Simulation summary

* Rh2Co5RuNi4 (space group Cm): r²SCAN (remark: doubtful: the reference from which the result counts may be unsound) ΔE_mix vs. Amm2 RhCo3Ni2 and Amm2 RhRu3Ni2 9.109 meV atom⁻¹
* Rh2CoRu5Ni4 (space group Cm): HSEsol (remark: doubtful: it includes the strain energy of another functional's geometry) ΔE_mix vs. Amm2 RhCo3Ni2 and Amm2 RhRu3Ni2 -81.96 meV atom⁻¹